First-principles data

According to PET-OMat-S (machine-learned potential), Ti$_{7}$Nb$_{3}$ (C2/m, No. 12) (remark: without LO-TO splitting) has a highest-frequency Γ mode without LO–TO splitting of 220 cm-1.

At the rVV10 level, Zr$_{2}$TiSnTe$_{8}$ (P2/m, No. 10) (remark: without LO-TO splitting) shows a highest-frequency Γ mode without LO–TO splitting of 215 cm-1.

At the PBEsol level, Cd$_{2}$Zn$_{2}$S$_{3}$Se (R3m, No. 160) (remark: without LO-TO splitting) shows a highest-frequency Γ mode without LO–TO splitting of 326 cm-1.

According to PET-OMAD-S (machine-learned potential), Mg3AuAg2 (P4/mmm) (remark: without LO-TO splitting) has a highest-frequency Γ mode without LO–TO splitting of 263 cm-1.

At the PET-OMat-S (machine-learned potential) level, Co$_{3}$PdNi$_{2}$ (P4/mmm, No. 123) (remark: without LO-TO splitting) shows a highest-frequency Γ mode without LO–TO splitting of 248 cm-1.

According to MACE-MPA-0 (machine-learned potential), Al$_{2}$Ge$_{2}$O$_{7}$ (P2$_{1}$/c, No. 14) (remark: without LO-TO splitting) has a highest-frequency Γ mode without LO–TO splitting of 1001 cm-1.

At the PBEsol level, Br1 Cl5 Pt1 Tl2 (I4mm, tetragonal) (remark: without LO-TO splitting) shows a highest-frequency Γ mode without LO–TO splitting of 340 cm-1.

At the PET-OMAD-S+D3(BJ) (machine-learned potential) level, LiLuSTe (P3m1) (remark: without LO-TO splitting) shows a highest-frequency Γ mode without LO–TO splitting of 407 cm-1.